HSE06 ΔSCF on r²SCAN geometries predicts that the metal atom (of those within 4 Å) whose 1s level changes most at interstitial H (charge +1) in a-Ga<sub>2</sub>O<sub>3</sub> (remark: not checked against measurements; a learned potential made the glass; some sites include a lasting rearrangement of the glass) has a scatter (1σ) of the core-level Ga 2p binding-energy shift (over 31 sites where that is Ga) of 0.32 eV.
HSE06 ΔSCF on r²SCAN geometries predicts that a metal with a share of the trapped electrons at an O vacancy holding one H (charge -1; with two electrons trapped on metals) in amorphous In-Ga oxide (In:Ga = 1:1) (remark: not checked against measurements; a learned potential made the glass; some sites may ionize in a larger cell; some sites aren't minima in HSE06; some sites include a lasting rearrangement of the glass; most sites are probably less stable than at charge +1) has a scatter (1σ) of the core-level Ga 2p binding-energy shift (over 24 sites where that is Ga) of 0.35 eV and a scatter (1σ) of the core-level In 3d binding-energy shift (over 36 sites where that is In) of 0.31 eV.
LAK ΔSCF on r²SCAN geometries predicts that the nearest metal to an H on metal at an O vacancy holding one H (charge -1; with two electrons trapped on metals) in amorphous mixed oxide of indium, gallium and zinc in the atomic proportions 2:1:2 (remark: not checked against measurements; a learned potential made the glass; most sites may ionize in a larger cell; some sites include a lasting rearrangement of the glass; most sites are probably less stable than at charge +1) has a scatter (1σ) of the core-level Ga 2p binding-energy shift (over 7 sites where that is Ga) of 0.22 eV.
r²SCAN ΔSCF predicts that the nearest metal to an H on metal at interstitial H (charge -1) in amorphous mixed oxide of indium, gallium and zinc in the atomic proportions 1:3:6 (remark: not checked against measurements; a learned potential made the glass; some sites include a lasting rearrangement of the glass; most sites probably have a lower form) has a scatter (1σ) of the core-level Ga 2p binding-energy shift (over 8 sites where that is Ga) of 0.24 eV and a scatter (1σ) of the core-level Zn 2p binding-energy shift (over 23 sites where that is Zn) of 0.27 eV.
r²SCAN ΔSCF gives the nearest metal to an H on metal at interstitial H (charge -1) in a-In-Ga-O (cation ratio In:Ga = 3:1) (remark: not checked against measurements; a learned potential made the glass; some sites include a lasting rearrangement of the glass; most sites probably have a lower form) a scatter (1σ) of the core-level Ga 2p binding-energy shift (over 8 sites where that is Ga) of 0.22 eV.
r²SCAN ΔSCF gives the metal atom (of those within 4 Å) whose 1s level changes most at an O vacancy (charge +2) in amorphous mixed oxide of indium, gallium and zinc in the atomic proportions 1:1:2 (remark: not checked against measurements; a learned potential made the glass; some sites aren't minima in HSE06; most sites include a lasting rearrangement of the glass) a scatter (1σ) of the core-level Ga 2p binding-energy shift (over 6 sites where that is Ga) of 0.28 eV.